Simulation summary

[PET-OMat-S (machine-learned potential)] CoPdSi₂ [P4/mmm]: bulk modulus B_0 = 166 GPa
[rigid-ion Morse (force field)] Ba₂O₉SrZr₃ [P4/mmm]: bulk modulus B_0 = 181 GPa